DFT results

When the reaction Cu* + Cl* + H(Me2amd)(g) → Cu(Me2amd)* + HCl(g) (Me2amd = N,N'-dimethylacetamidinate) at a top Cu atom (originally bonded to 3 Cl) on CuCl (110) surface (1.60 nm^2 surface supercell) is calculated with HSE06-D3(BJ)//r²SCAN+rVV10 (remark: not checked against measurements; the whole slab distorted, so it may not be the real surface), the reaction energy of the ligand's uptake is 0.28 eV.
We ran HSE06 on interstitial O near the a-Hf0.5Zr0.5O2/a-SiO2 interface (4.0 Å into the amorphous Hf0.5Zr0.5O2 layer from interface #1, charge-+2 geometry bonded to 3 Hf + 1 O, charge--2 geometry bonded to 1 Hf + 1 Si) (remark: one site in one model; the defect moves or rebonds away from this site) and found that its net spin moment (charge state 0) is 0.00 μB, its length of the O atom's shortest bond, to Hf (charge state 0) is 2.078 Å and its intrinsic atomic orbital (IAO) charge of the O atom (charge state 0) is -0.78 e.
When acid hydrolysis of the Ge–N bond by aqueous H3O⁺ in the GeF3-NHGe(OH)3 cluster model of an oxidized germanium nitride surface (plus 3 explicit H2O, etchant conc. 1 M, proceeding associatively) is calculated with LC-ωPBE-D3(BJ)/SMD//B3LYP-D4 (remark: this method missed its lab check; in ωB97M-V/SMD it lies below a neighboring minimum, so is no barrier from that side; probably too high, as the hydronium must stay beside the bond), the Gibbs energy of the first transition state relative to the separated reactants (Ge-O forms, 25 °C) is 34.5 kJ/mol and the Gibbs energy of the third transition state relative to the separated reactants (H transfer, 25 °C) is 2.7 kJ/mol.
We ran r2SCAN on an O atom (bonded to 1 In and 3 Zn; 3.97 Å from the defect) at interstitial H (charge -1; as a hydroxyl; nearest metals Zn at 2.5 Å, In at 2.5 Å, Zn at 2.6 Å, In at 2.7 Å and Zn at 2.7 Å) in amorphous ternary oxide containing indium and zinc in a mole ratio of 1 to 3 (remark: such values missed their lab check; a learned potential made the glass; it may ionize in a larger cell; metals trap two of the electrons, and in HSE06 such forms are almost never as stable as charge +1) and found that its quadrupole coupling C_Q of ¹⁷O is -2.58 MHz and its field-gradient asymmetry η is 0.88.
We ran rev-vdW-DF2 on CH3CHO adsorbed on the Al/Ru-terminated RuAl(110) surface and found that its zero-point energy change on adsorption is -0.02 eV, its net Bader charge on the adsorbate is -0.85 e, its work function change on adsorption (one adsorbate per 1.01 nm²) is -0.33 eV and its highest harmonic wavenumber of the adsorbate is 3036 cm-1.
When the recoil ejection of Hf from the surface of hydroxylated monoclinic HfO2(-111) surface carrying 2.3 terminal and 2.3 bridging OH per nm², modified by F substitution of OH at 4.6 per nm² (kick along the outward normal to the Hf atom, which has 5 Hf-O and 2 Hf-F bonds to the surface and lies 1.19 Å below the highest atom, 1.31 nm² cell at 0 K, one trajectory after a recoil of 22.85 eV, the departing fragment being the kicked atoms with any ligands that hung on them, less any that have broken away) is calculated with r²SCAN molecular dynamics, the greatest force pulling the departing fragment back is 8.53 eV/Å and the rise of the departing fragment at the greatest force is 2.02 Å.
We ran r2SCAN on an extra P atom in amorphous Cu50Zr50 (relaxed from the largest voids, mean over sites) (remark: a learned potential made the glass) and found that its magnetic moment of P (at rest) is 0 μB and its distance from P to its nearest atom (at rest) is 2.37 Å.
When aqueous-phase Ge–O bond breaking by the HF2⁻ anion in germanium silicate modeled by the GeF3-OSi(OH)3 cluster (plus 3 explicit H2O, etchant conc. 1 M, proceeding associatively) is calculated with ωB97M-V/C-PCM//B3LYP-D4 (remark: this method missed its lab check), the Gibbs energy of the first intermediate relative to the separated reactants (adduct, 25 °C) is -65.4 kJ/mol, the Gibbs energy of the second transition state relative to the separated reactants (Ge-O forms, 25 °C) is -53.0 kJ/mol, the Gibbs energy of the second intermediate relative to the separated reactants (adduct, 25 °C) is -84.6 kJ/mol, the Gibbs energy of the third transition state relative to the separated reactants (3 H transfers, 25 °C) is -67.8 kJ/mol, the Gibbs energy of the third intermediate relative to the separated reactants (adduct, 25 °C) is -75.3 kJ/mol and the Gibbs energy of the fourth transition state relative to the separated reactants (Ge-O breaks, 25 °C) is -50.4 kJ/mol.
When the band of the antisymmetric N-C stretch of CH3 bonded to N (mixed with the rock of CH3 bonded to N; the higher in wavenumber of 2 such; 4 modes per cell) at the reacting site after the step Ta(NMe2)5 → Ta(NMe2)4* + NMe2* on bare Ru(0001) surface (supercell cross-section 1.0 nm²) is calculated with rev-vdW-DF2 (remark: not checked against measurements; the product may have lower forms), the infrared intensity (per cell, field normal to the surface) is 1.7 km/mol.
We ran ωB97M-V//r²SCAN+rVV10 on the ligand transfer F* + NbCl5 → Cl* + NbFCl4, which hands Cl to a top Al atom (originally bonded to 6 F) on α-AlF3(01-12) at the hexacoordinated surface site (1.92 nm^2 surface supercell) (remark: r2SCAN+rVV10 missed its lab check on barriers; a higher saddle may lie on the way; a lower path may exist) and found that its activation barrier (from the adsorbed state) is 1.21 eV, its transition-state energy (relative to the separated reactants) is -0.61 eV and its reverse barrier (from the adsorbed products) is 1.03 eV.
We ran RPBE on rescaled r²SCAN geometries on an additional F atom in a-Ta50C25N25 (in one cell, at the highest saddle of the easiest endless path, with nearby atoms Ta 2.10, Ta 2.16, N 2.23, N 2.25, Ta 2.40, Ta 2.57 Å away, without zero-point energy) (remark: not checked against measurements; a site's energy may be too low, if the glass itself settled; a most stable site has a host atom moved to another place, and a lower one may have been missed; an unconverged hop may be higher; for H in metallic glasses such barriers are mostly above the measured ones; a learned potential made the glass) and found that its activation energy of diffusion is 3.12 eV.
When an ordered monolayer of the carboxylic acid C7H6O2 (R-COOH → RCOO* + ½ H2, R = phenyl) on bare tetragonal W2N(001), of the β-Mo2N type (3.64 molecules per nm², 2 per cell) is calculated with rev-vdW-DF2 (remark: this kind of calculation missed its lab check; such tilts were far too large; a carboxylate has bent over, and binds through its carbon too; a ring has leant over, and binds through its carbons), the mean tilt of the tails from the surface normal is 27 degrees.
When HCl/Cu2O(111) (4.8 molecules nm⁻² adsorbed on the clean surface) (1.24 nm^2 surface supercell) is calculated with HSE06//r²SCAN+rVV10 (remark: a rebuilt layer, which a real surface needn't reach), the shift of the vacuum level from the unmodified surface (against the potential deep in the slab) is 1.10 eV.
We ran RPBE on r²SCAN geometries on one impact of a neutral 25 eV Ne atom on bare W(110) surface (normal incidence, impact parameter 0.87 Å to a topmost W and 0.84 Å to a second W 2.1 Å below the top, T = 0 K, at maximum force on the projectile) (remark: not checked against measurements; one trajectory, not a mean) and found that its potential energy (relative to the slab at rest and the projectile far away) is 18.16 eV.
When a germanium-for-zinc substitution in ZnTe (total spin moment of 0 μB in the +2 charge state and 1 μB in the +1 charge state) is calculated with HISS (remark: such values missed their lab check), the emission width at 0 K (electron capture at charge +2) is 0.19 eV and the emission width at 0 K (hole capture at charge +1) is 0.17 eV.
When RuO2 (P42/mnm) (rutile-type, [100] uniaxial tension, all other stress components relaxed) is calculated with r2SCAN (remark: run without spin, though a magnetic state lies lower at the highest stress; past the first instability in r2SCAN), the transverse strain (along [010], at 17.5% tensile strain) is -12.3 %, the transverse strain (along [010], at 20% tensile strain) is -13.4 %, the transverse strain (along [010], at 22.5% tensile strain) is -14.5 %, the transverse strain (along [010], at 25% tensile strain) is -15.5 %, the transverse strain (along [010], at 27.5% tensile strain) is -16.3 % and the transverse strain (along [010], at 30% tensile strain) is -17.1 %.